Simulation summary

cubic Nb₄MnFe₃ (#229); DFT (LDA); near-Fermi-level density of states (DOS, window half-width ≈ 0.4 eV) 1.015 states/eV per atom; spin polarization around the Fermi energy 39.35 %; max. atomic spin moment m_s 1.053 μB
LaIrAl (Pnma), (010) surface, 6.4 Å film; DFT-PBEsol; surface energy γ 1.34 J/m^2
triclinic InGa₃PAs₃(010) slab (#1), 6.0 Å thin film; r2SCAN+D3(BJ)-ATM; calculated E_g 0.58 eV
Ba2Sr6Mg (Immm); DFT-r2SCAN; near-Fermi-level density of states (DOS, window half-width ≈ 0.4 eV) 1.194 states/eV per atom; excess enthalpy over a mechanical mixture of I4/mmm Ba₈Mg and I4/mmm Sr₈Mg 6.566 meV/atom
monoclinic Ni₃Cu₇(010) slab (#12), 5.3 Å thin film; r2SCAN+rVV10; near-Fermi-level density of states (DOS, window half-width ≈ 0.2 eV) 1.012 states/eV per atom
orthorhombic Ca₂Ir₃RhP₄ (#21), point defect As_P (site 1 of 3), site fraction 1/12; v2-sregTM; near-Fermi-level density of states (DOS, window half-width ≈ 0.4 eV) 0.440 states/eV per atom
D022 niobium trialuminide(100) slab (#139), 5.7 Å thin film; DFT-PBEsol; near-Fermi-level density of states (DOS, window half-width ≈ 0.2 eV) 0.703 states/eV per atom
tetragonal Mn₄Fe₂PtNi₃(110) slab (#99), 4.0 Å thin film; HISS (remark: doubtful: it includes the strain energy of another functional's geometry); surface energy γ 0.59 J/m^2
tetragonal ordered Ba₀.₅Ca₀.₅Te₂(100) slab (#125), 6.9 Å thin film; N12; electron affinity (EA) 3.49 eV
Ba2SrV2O8 (R-3m), neutral V vacancy, 26-atom cell, from the pure elements; DFT-HSE06 (remark: doubtful: it includes the strain energy of another functional's geometry); formation energy 14.40 eV
orthorhombic Rb₂MnSe₂ (#72); DFT-r2SCAN (remark: not the ground state); max. atomic spin moment m_s 4.443 μB
rhombohedral platinum sesquisulfide (Pt₂S₃) (#166), neutral point defect Va_S (site 3 of 3), Pt-rich limit, 40-atom supercell; DFT-r2SCAN (remark: doubtful: it includes the strain energy of another functional's geometry); formation energy 0.80 eV